DFT results

1. ScBiTeO$_6$ (P$\bar{3}$1c, trigonal): r2SCAN shifted to the HSE06 gap+SOC direct absorption onset at α = 1 μm⁻¹ 3.30 eV, computed excess of the optical onset over the energy gap 0.13 eV, direct absorption onset at α = 10 μm⁻¹ 3.91 eV, 589 nm absorption coefficient due to k-conserving transitions 0.00 per μm, limiting efficiency of a 0.5-micrometre-thick solar cell based on the direct absorption spectrum 2.2 %